Computed values

Calculations on the (11-20) surface of PdAg5Sn2 [P3m1] (4.6 Å film) with DFT (LDA) yield a WF of 4.6 eV.
With vdW-DF-cx, we obtain for Cl substituting for Br (next to 6 K) in CsK2Br3 [P-3m1] (1 in 12) a calculated largest gap near E<sub>F</sub> of 4.441 eV and a calculated energy of the lowest unoccupied state relative to the highest occupied state of 4.441 eV.
Calculations on monoclinic MnNiV<sub>2</sub>O<sub>7</sub> [No. 5] with PBEsol+U (remark: not the ground state) yield a net magnetization of 0.6 μ_B/atom.
Calculations on Na substituting for Ba in Ruddlesden-Popper Ba<sub>2</sub>ZrO<sub>4</sub> (1 in 10) with hybrid DFT (HSE06) yield a calculated largest gap near E<sub>F</sub> of 4.446 eV, a calculated energy of the lowest unoccupied state relative to the highest occupied state of 0.000 eV and a largest atomic spin magnetic moment of 0.072 Bohr magnetons.
With HISS, we obtain for the (11-20) surface of SrFeO6I [P312] (7.8 Å film) (remark: not the ground state) a calculated E<sub>gap</sub> of 1.7 eV.
With N12, we obtain for AuHf3N [R-3m] a density of states within about 0.4 eV of the Fermi energy of 0.547 states/eV per atom.
With DFT (r2SCAN), we obtain for MnFeTi3O8 [Cm] (remark: not the ground state; doubtful: the cell and its end members may not have kept one structure) a mixing enthalpy with respect to C2/m Fe<sub>2</sub>Ti<sub>3</sub>O<sub>8</sub> and C2/m Mn<sub>2</sub>Ti<sub>3</sub>O<sub>8</sub> of 11.88 meV/atom.
Calculations on NiAs-type AuSn with HISS yield a density of states within about 0.4 eV of the Fermi energy of 0.287 states/eV per atom.
With vdW-DF2, we obtain for neutral Ge on the Ni site (next to 4 Ge and 8 Ni) in tetragonal FeNi<sub>6</sub>Ge [No. 123] (32-atom cell, from the pure elements) (remark: doubtful: it includes the strain energy of another functional's geometry) a ΔE<sub>f</sub> of 2.0 eV.
With DFT-PBEsol, we obtain for a (010)-oriented slab of Y<sub>2</sub>CuTe (about 11 Å thick (on the ordered crystal's own axes)) a WF of 3.8 eV.
Calculations on a (010) film of Ir2Pt (about 12 Å thick, with Rh for the outermost Ir) with DFT (r2SCAN) yield a density of states within about 0.2 eV of the Fermi energy of 1.113 states/eV per atom.
With HISS, we obtain for monoclinic Sc<sub>5</sub>SiS<sub>5</sub> [No. 12] a density of states within about 0.4 eV of the Fermi energy of 0.176 states/eV per atom.
With DFT (LDA), we obtain for the (110) surface of AuAlS2 [P2/c] (6.3 Å film) a CBM depth below vacuum of 4.3 eV.
Calculations on Se substituting for O (site 2 of 3) in SO3 [P21/c] (1 in 24) with HSE06+D3(BJ) yield a calculated largest gap near E<sub>F</sub> of 5.017 eV and a calculated energy of the lowest unoccupied state relative to the highest occupied state of 5.017 eV.
Calculations on LaAu3Ge [P1] with DFT (r2SCAN) yield a density of states within about 0.4 eV of the Fermi energy of 0.411 states/eV per atom.
Calculations on monoclinic RaPtBr<sub>3</sub>Cl<sub>3</sub> [No. 8] with hybrid DFT (HSE06) yield a mass per unit volume of 5.008 g/cm3, a nearest-neighbor distance averaged over all atoms of 2.487 Å, a lattice parameter along the a axis of 8.110 Å, a unit cell dimension b of 10.35 Å, a length of lattice vector c of 6.615 Å and a β (conventional cell) of 113.7 °.